crystal & symmetry & system & method & remark & result \\
\hline
ZnIn2Te4 & I-4 & holes & r²SCAN with spin–orbit coupling & - & thermopower S with 1e+18 carriers/cm³ at 600 K 565 uV/K; thermopower S with 1e+19 carriers/cm³ at 600 K 370 uV/K; thermopower S with 1e+20 carriers/cm³ at 600 K 189 uV/K; thermopower S with 1e+21 carriers/cm³ at 600 K 67 uV/K \\
Ba₂S₄Zr & I4/mmm, No. 139 & holes & HSE06 with spin–orbit coupling & - & thermopower S with 1e+18 carriers/cm³ at 900 K 755 uV/K; thermopower S with 1e+19 carriers/cm³ at 900 K 572 uV/K; thermopower S with 1e+20 carriers/cm³ at 900 K 376 uV/K; thermopower S with 1e+21 carriers/cm³ at 900 K 194 uV/K \\
SrNi(SeO4)2 & R-3 & - & r²SCAN+U & - & root-mean-square displacement of Sr along one axis at 298 K 0.124 Å; root-mean-square displacement of Ni along one axis at 298 K 0.082 Å; root-mean-square displacement of Se along one axis at 298 K 0.078 Å; root-mean-square displacement of O along one axis at 298 K 0.106 Å \\
F₄NaTl & P3₁21, No. 152 & - & r²SCAN & - & average vibrational frequency of the sodium atoms 173 cm^-1; average vibrational frequency of the thallium atoms 116 cm^-1; average vibrational frequency of the fluorine atoms 266 cm^-1 \\
Ga₄Sb₂SeSn & I-42m, No. 121 & holes & r²SCAN with spin–orbit coupling & The undoped crystal's own electrons and holes change the coefficient by 10 μV/K or more up to 10¹⁹ per cm³ at 600 K and up to 10¹⁹ at 900 K, and the second set's often at heavier doping and lower temperature too. Those values, of which some even have their sign reversed, hang on the gap, and on giving electrons and holes the same relaxation time. r2SCAN usually makes a gap too narrow. HSE06 gives these bands a gap of 0.59 eV & thermopower S with 1e+18 carriers/cm³ at 300 K 390 uV/K; thermopower S with 1e+19 carriers/cm³ at 300 K 215 uV/K; thermopower S with 1e+20 carriers/cm³ at 300 K 92 uV/K; thermopower S with 1e+21 carriers/cm³ at 300 K 38 uV/K \\
NH4Ga(NH3)F4 & C2/m & electrons & r²SCAN with spin–orbit coupling & - & thermopower S with 1e+18 carriers/cm³ at 900 K -550 uV/K; thermopower S with 1e+19 carriers/cm³ at 900 K -354 uV/K; thermopower S with 1e+20 carriers/cm³ at 900 K -169 uV/K \\
GeP₄SnZn₂ & I-4, No. 82 & - & r²SCAN & - & no 3.246; refractive index for polarisation parallel to the c-axis 3.266 \\
GaSe₄Ta₄Te₄ & F-43m, No. 216 & - & r²SCAN+rVV10 & In frozen waves, with the same functional and other k-points, the mode nearest to the one at 478i cm⁻¹ lies at 217i, so that frequency is doubtful; In frozen waves, with the same functional and other k-points, the mode nearest to the one at 244i cm⁻¹ lies at 217i, so that frequency is doubtful & K 67 GPa \\
Fe₃Ge₂O₈ & P2₁/c, No. 14 & at 300 K & r²SCAN+U & - & median MFP of heat-carrying phonons 70 nm; median phonon group velocity (heat-carrying modes) 3.5 km s⁻¹; median relaxation time τ of the heat carriers 15 ps \\
MgNiO₂ & R-3m, No. 166 & at 300 K & r²SCAN+U & - & lattice thermal conductivity along the a axis 27 W m-1 K-1; κph ∥ b 27 W m-1 K-1; lattice thermal conductivity along the c axis 22 W m-1 K-1 \\
ordered Mg₀.₅Hg₀.₅Se & Cm, No. 8 & at 300 K & r²SCAN+rVV10 & - & median MFP of heat-carrying phonons 6.7 nm; median phonon group velocity (heat-carrying modes) 1.6 km s⁻¹; median relaxation time τ of the heat carriers 3.9 ps \\
GaInSSe₃Zn & P1, No. 1 & electrons as charge carriers & HSE06 with spin–orbit coupling & - & thermopower S with 1e+18 carriers/cm³ at 900 K -428 uV/K; thermopower S with 1e+19 carriers/cm³ at 900 K -237 uV/K; thermopower S with 1e+20 carriers/cm³ at 900 K -92 uV/K \\